First-principles data

Co2ZrSi2 [I4/mmm, no. 139], Ag substitutional on Zr, sublattice concentration 1/5 by r2SCAN meta-GGA => energy of substitution 3.98 eV
delta-Al3Ni2 [P-3m1], Pd substituting for Al (6-fold site), 1 in 18 by r2SCAN meta-GGA => energy of substitution 1.73 eV
chalcopyrite CdGeAs2 [I-42d, no. 122], Ga substitutional on Cd, sublattice concentration 1/8 by N12 => energy of substitution 0.08 eV
AgAlO2 [Pna21], Se substituting for Ag, 1 in 8 by HSE06 hybrid DFT (remark: doubtful: it includes the strain energy of another functional's geometry) => energy of substitution 2.14 eV
Cd3ZnS3Te [P1], Sb substituting for Cd (site 2 of 6), 1 in 12 by HSE06 hybrid DFT => energy of substitution 2.58 eV
Ta3Mo8 [C2/m, no. 12], Nb substitutional on Ta (site 2 of 2), sublattice concentration 1/9 by DFT (PBEsol) => energy of substitution 0.16 eV
Ca2Bi2O7 [Imma, no. 74], Sb substitutional on Bi (site 1 of 2), sublattice concentration 1/8 by r2SCAN+D3(BJ) => energy of substitution -2.51 eV
Pb3SnO6 [R-3], As substituting for Sn, 1 in 4 by r2SCAN+rVV10 (remark: doubtful) => energy of substitution 1.82 eV